Computed values

We ran RPBE + transition-state theory with r²SCAN vibrations on Ru$_2$Si [Pnma] (exactly stoichiometric) (remark: the same calculation in r2SCAN missed its lab check on diffusion in compounds; a lower path may exist) and found that its Arrhenius activation energy at 300 °C of the net-transport (not tracer) diffusivity of Ru (along b) is 2.78 eV, its log10 of the net-transport (not tracer) diffusivity of Ru in cm²/s at 100 °C (along b) is -38.4, its log10 of the net-transport (not tracer) diffusivity of Ru in cm²/s at 300 °C (along b) is -25.3 and its log10 of the net-transport (not tracer) diffusivity of Ru in cm²/s at 400 °C (along b) is -21.6.